the reaction MoI* → Mo* + I* on Mo(110) | harmonic transition-state theory on rev-vdW-DF2 (remark: this method missed its lab check on barriers) | log10 of the forward rate constant in s⁻¹ (200 °C): 10.5 | log10 of the forward rate constant in s⁻¹ (300 °C): 10.8 | log10 of the forward rate constant in s⁻¹ (400 °C): 11.0 | log10 of the backward rate constant in s⁻¹ (300 °C, per site at unit coverages): 10.0
the reaction Rh(CH3C(O)CHC(CH2)O)(acac)2* → Rh(acac)2* + CH3C(O)CHC(CH2)O* on Rh(111) precovered with 15.9 Si per nm², 1.57 nm² cell, acac: acetylacetonate | harmonic transition-state theory on optB88-vdW//rev-vdW-DF2 (remark: the same calculation in rev-vdW-DF2 missed its lab check on clean surfaces' barriers; the saddle has no imaginary mode on a rigid slab; the saddle is mainly another motion than the bond's breaking) | log10 of the forward rate constant in s⁻¹ (200 °C): 11.5 | log10 of the forward rate constant in s⁻¹ (300 °C): 11.7 | log10 of the forward rate constant in s⁻¹ (400 °C): 11.8 | log10 of the backward rate constant in s⁻¹ (300 °C, per site at unit coverages): -4.3
reaction Mo(CH3NCH2)(N(CH3)2)3* → Mo(N(CH3)2)3* + CH3NCH2* on Si-terminated Mo3Si(110) | harmonic transition-state theory on RPBE//rev-vdW-DF2 | log10 of the forward rate constant in s⁻¹ (200 °C): 12.1 | log10 of the forward rate constant in s⁻¹ (300 °C): 12.3 | log10 of the forward rate constant in s⁻¹ (400 °C): 12.4 | log10 of the backward rate constant in s⁻¹ (300 °C, per site at unit coverages): 3.6
N-transfer step from adsorbed NH2N to the Ir(111) surface, NH2N* → NH2* + N* | harmonic transition-state theory on optB88-vdW//rev-vdW-DF2 (remark: the same calculation in rev-vdW-DF2 missed its lab check on barriers) | log10 of the forward rate constant in s⁻¹ (200 °C): 7.3 | log10 of the forward rate constant in s⁻¹ (300 °C): 8.3 | log10 of the forward rate constant in s⁻¹ (400 °C): 9.0 | log10 of the backward rate constant in s⁻¹ (300 °C, per site at unit coverages): -0.1
reaction Ni(CH3NC(CH2)NCH3)(Me-amd)* → Ni(Me-amd)* + CH3NC(CH2)NCH3* on Si-terminated NiSi2(111), Me-amd: N,N'-dimethylacetamidinate | harmonic transition-state theory on RPBE//rev-vdW-DF2 | log10 of the forward rate constant in s⁻¹ (200 °C): 10.5 | log10 of the forward rate constant in s⁻¹ (300 °C): 10.8 | log10 of the forward rate constant in s⁻¹ (400 °C): 11.0 | log10 of the backward rate constant in s⁻¹ (300 °C, per site at unit coverages): 0.6
surface reaction CNH2_ads → NH2_ads + C_ads at the Al/Co-terminated (110) surface of CoAl | harmonic transition-state theory on optB88-vdW//rev-vdW-DF2 (remark: the same calculation in rev-vdW-DF2 missed its lab check on barriers) | log10 of the forward rate constant in s⁻¹ (200 °C): -1.8 | log10 of the forward rate constant in s⁻¹ (300 °C): 0.8 | log10 of the forward rate constant in s⁻¹ (400 °C): 2.6 | log10 of the backward rate constant in s⁻¹ (300 °C, per site at unit coverages): 4.3
the reaction HCOOH* → HCOO* + H* on Ru(0001) precovered with 9.8 CO per nm², 1.02 nm² cell | harmonic transition-state theory on optB88-vdW//rev-vdW-DF2 (remark: the same calculation in rev-vdW-DF2 missed its lab check on clean surfaces' barriers) | log10 of the forward rate constant in s⁻¹ (200 °C): 5.7 | log10 of the forward rate constant in s⁻¹ (300 °C): 6.9 | log10 of the forward rate constant in s⁻¹ (400 °C): 7.8 | log10 of the backward rate constant in s⁻¹ (300 °C, per site at unit coverages): 3.3
HI* dissociation to H* and I* on the Al-terminated θ-CuAl2(001) surface | harmonic transition-state theory on rev-vdW-DF2 (remark: this method missed its lab check on barriers) | log10 of the forward rate constant in s⁻¹ (200 °C): 12.5 | log10 of the forward rate constant in s⁻¹ (300 °C): 12.4 | log10 of the forward rate constant in s⁻¹ (400 °C): 12.4 | log10 of the backward rate constant in s⁻¹ (300 °C, per site at unit coverages): 0.1 | log10 of the reaction probability per collision from the gas (300 °C): -0.1
the reaction HI* + O* → OH* + I* on Al-terminated γ-TiAl(110) | harmonic transition-state theory on RPBE//rev-vdW-DF2 | log10 of the forward rate constant in s⁻¹ (200 °C, per site at unit coverages): 10.5 | log10 of the forward rate constant in s⁻¹ (300 °C, per site at unit coverages): 10.7 | log10 of the forward rate constant in s⁻¹ (400 °C, per site at unit coverages): 10.9
the reaction SiClI* → SiCl* + I* on Si-terminated CoSi2(111) | harmonic transition-state theory on RPBE//rev-vdW-DF2 (remark: the saddle has no imaginary mode on a rigid slab) | log10 of the forward rate constant in s⁻¹ (200 °C): 9.1 | log10 of the forward rate constant in s⁻¹ (300 °C): 9.7 | log10 of the forward rate constant in s⁻¹ (400 °C): 10.2 | log10 of the backward rate constant in s⁻¹ (300 °C, per site at unit coverages): 5.5
conversion of Ta(CH3)2* + H* to Ta(CH3)* + CH4* on the N termination of ε-TaN(10-11) | harmonic transition-state theory on r2SCAN+rVV10//rev-vdW-DF2 (remark: the same calculation in rev-vdW-DF2 missed its lab check on barriers; the saddle is only one stage's, and another may be higher; DFT didn't follow the whole path) | log10 of the forward rate constant in s⁻¹ (200 °C, per site at unit coverages): -7.5 | log10 of the forward rate constant in s⁻¹ (300 °C, per site at unit coverages): -3.8 | log10 of the forward rate constant in s⁻¹ (400 °C, per site at unit coverages): -1.2 | log10 of the backward rate constant in s⁻¹ (300 °C, per site at unit coverages): 3.8
step in which adsorbed AlH(CH3)2Cl and adsorbed Ir(CO)3 react to give adsorbed Ir(CH3)(CO)3 and adsorbed AlH(CH3)Cl on Al/Ir-terminated IrAl(110) | harmonic transition-state theory on RPBE//rev-vdW-DF2 (remark: a bond is so stretched that an adsorbate may be little more than its pieces) | log10 of the forward rate constant in s⁻¹ (200 °C, per site at unit coverages): -3.7 | log10 of the forward rate constant in s⁻¹ (300 °C, per site at unit coverages): -0.7 | log10 of the forward rate constant in s⁻¹ (400 °C, per site at unit coverages): 1.5 | log10 of the backward rate constant in s⁻¹ (300 °C, per site at unit coverages): -3.6
surface reaction PH3* → PH2* + H* on the Ni-terminated δ-Ni2Si(100) surface (axes b < a < c) | harmonic transition-state theory on r2SCAN+rVV10//rev-vdW-DF2 (remark: the same calculation in rev-vdW-DF2 missed its lab check on barriers) | log10 of the forward rate constant in s⁻¹ (200 °C): 12.2 | log10 of the forward rate constant in s⁻¹ (300 °C): 12.2 | log10 of the forward rate constant in s⁻¹ (400 °C): 12.2 | log10 of the backward rate constant in s⁻¹ (300 °C, per site at unit coverages): 8.4 | log10 of the reaction probability per collision from the gas (300 °C): 0.0
reaction Ti(N(CH3)2)2(HCl)(NH2)Cl* → Ti(N(CH3)2)2(NH2)Cl* + HCl* on N/Ti-terminated TiN(100) | harmonic transition-state theory on RPBE//rev-vdW-DF2 (remark: freeing the products takes more than this barrier; only an estimate, as no saddle converged; a reactant or product has no intact minimum) | log10 of the forward rate constant in s⁻¹ (200 °C): 13.0 | log10 of the forward rate constant in s⁻¹ (300 °C): 13.1 | log10 of the forward rate constant in s⁻¹ (400 °C): 13.1
the reaction CH3Cl* → CH3* + Cl* on Al/Ni-terminated NiAl(110) | harmonic transition-state theory on r2SCAN+rVV10//rev-vdW-DF2 (remark: the same calculation in rev-vdW-DF2 missed its lab check on barriers) | log10 of the forward rate constant in s⁻¹ (200 °C): 7.0 | log10 of the forward rate constant in s⁻¹ (300 °C): 8.1 | log10 of the forward rate constant in s⁻¹ (400 °C): 9.0 | log10 of the backward rate constant in s⁻¹ (300 °C, per site at unit coverages): -0.8 | log10 of the reaction probability per collision from the gas (300 °C): -3.6
the reaction CH2N(CH2)CH2C(CH2)O* → CH2C(CH2)O* + CH2NCH2* on Cu(111) | harmonic transition-state theory on r2SCAN+rVV10//rev-vdW-DF2 (remark: the same calculation in rev-vdW-DF2 missed its lab check on barriers) | log10 of the forward rate constant in s⁻¹ (200 °C): 4.2 | log10 of the forward rate constant in s⁻¹ (300 °C): 5.8 | log10 of the forward rate constant in s⁻¹ (400 °C): 6.9 | log10 of the backward rate constant in s⁻¹ (300 °C, per site at unit coverages): 1.4
the reaction MoO2(NH)Cl* → MoO2Cl* + NH* on Mo/N-terminated β-Mo2N(001) | harmonic transition-state theory on r2SCAN+rVV10//rev-vdW-DF2 (remark: the same calculation in rev-vdW-DF2 missed its lab check on barriers; the program warned about an electronic state) | log10 of the forward rate constant in s⁻¹ (200 °C): 1.1 | log10 of the forward rate constant in s⁻¹ (300 °C): 3.2 | log10 of the forward rate constant in s⁻¹ (400 °C): 4.7
the reaction RuH2(PF3)2* → RuH2(PF3)* + PF3* on Al-terminated RuAl(100) | harmonic transition-state theory on rev-vdW-DF2 (remark: this method missed its lab check on barriers) | log10 of the forward rate constant in s⁻¹ (200 °C): -4.0 | log10 of the forward rate constant in s⁻¹ (300 °C): -0.8 | log10 of the forward rate constant in s⁻¹ (400 °C): 1.5
dissociation of adsorbed SiHOC(CH3)(CHC(CH3)(O)) into acac* and SiH* on Co(0001), acac: acetylacetonate | harmonic transition-state theory on rev-vdW-DF2 (remark: this method missed its lab check on barriers) | log10 of the forward rate constant in s⁻¹ (200 °C): 5.6 | log10 of the forward rate constant in s⁻¹ (300 °C): 6.8 | log10 of the forward rate constant in s⁻¹ (400 °C): 7.7 | log10 of the backward rate constant in s⁻¹ (300 °C, per site at unit coverages): 8.6
CoSi(100), Co/Si-terminated: Si2Cl6* → 2 SiCl3* | harmonic transition-state theory on RPBE//rev-vdW-DF2 (remark: the reactant is unbound in this method, so this means little) | log10 of the forward rate constant in s⁻¹ (200 °C): 8.4 | log10 of the forward rate constant in s⁻¹ (300 °C): 9.3 | log10 of the forward rate constant in s⁻¹ (400 °C): 9.9
the reaction SiCl4* → SiCl3* + Cl* on Si-terminated tetragonal MoSi2(112) precovered with 3.2 CH per nm², 1.24 nm² cell | harmonic transition-state theory on RPBE//rev-vdW-DF2 (remark: the saddle is mainly another motion than the bond's breaking; the reactant is unbound in this method, so this means little) | log10 of the forward rate constant in s⁻¹ (200 °C): 6.2 | log10 of the forward rate constant in s⁻¹ (300 °C): 7.2 | log10 of the forward rate constant in s⁻¹ (400 °C): 8.0
the reaction CH3CH2CH* → CH3CH2C* + H* on Al-terminated Al3Ta(110) | harmonic transition-state theory on optB88-vdW//rev-vdW-DF2 (remark: the same calculation in rev-vdW-DF2 missed its lab check on barriers) | log10 of the forward rate constant in s⁻¹ (200 °C): 4.6 | log10 of the forward rate constant in s⁻¹ (300 °C): 6.1 | log10 of the forward rate constant in s⁻¹ (400 °C): 7.2 | log10 of the backward rate constant in s⁻¹ (300 °C, per site at unit coverages): 10.0
reaction Al(CH3CH(CH2)CH3)2(N(CH3)2)* → Al(CH3CH(CH2)CH3)2* + N(CH3)2* on Al/Sc-terminated Al3Sc(111) | harmonic transition-state theory on RPBE//rev-vdW-DF2 | log10 of the forward rate constant in s⁻¹ (200 °C): 6.3 | log10 of the forward rate constant in s⁻¹ (300 °C): 7.5 | log10 of the forward rate constant in s⁻¹ (400 °C): 8.3 | log10 of the backward rate constant in s⁻¹ (300 °C, per site at unit coverages): 5.3 | log10 of the reaction probability per collision from the gas (300 °C): -12.3
TiBr4* + H* → TiBr3* + HBr* on Si-terminated C54-TiSi2(111) | harmonic transition-state theory on rev-vdW-DF2 (remark: this method missed its lab check on barriers) | log10 of the forward rate constant in s⁻¹ (200 °C, per site at unit coverages): 0.8 | log10 of the forward rate constant in s⁻¹ (300 °C, per site at unit coverages): 3.0 | log10 of the forward rate constant in s⁻¹ (400 °C, per site at unit coverages): 4.6 | log10 of the backward rate constant in s⁻¹ (300 °C, per site at unit coverages): 9.6